Simulation summary

| formula | system | theory | remark | Bader charge of the reacting O atom at the transition state [e] | Bader charge of the reacting Si atom at the transition state [e] | Bader charge of the reacting F atom at the transition state [e] | Bader charge of the reacting H atom at the transition state [e] |
|---|---|---|---|---|---|---|---|
| a-SiO<sub>2</sub> surface with OH coverage of 4.1 nm⁻² | etch step (*O)3SiCl + HF(g) → (*O)2SiClF + *OH (HF breaking the Si-O back bond), at the Si that starts bonded to O at 1.61, O at 1.63, O at 1.64 and Cl at 2.01 Å, whose 1.64 Å bond breaks, 1.45 nm² cell | r2SCAN+rVV10 | one patch of a glass that a learned potential made; one site of one small amorphous model; the surface is metastable, as it has a lower form; charges from the smooth valence density | -1.56 | 3.17 | -0.79 | 0.70 |